CCSD(T)-corrected RPA+rSE//r2SCAN+rVV10 run on HF adsorbed on α-quartz SiO2(10-10) with 7.6 vicinal silanols per nm², intact molecule, surface coverage 0.76 nm^-2 (remark: not checked against measurements) finished: electronic adsorption energy ΔE_ads, exothermic negative = -0.55 eV